Computed values

At the r2SCAN meta-GGA level, Cr at the Σ9 (221)[1-10] symmetric tilt grain boundary in bcc Mo (one solute atom per 0.89 nm²) (remark: not checked against measurements) shows a solute segregation energy at the fracture surface, lowest-energy site of both surfaces, relative to a substitutional site in bulk Mo (negative means attraction to the surface) of -0.78 eV.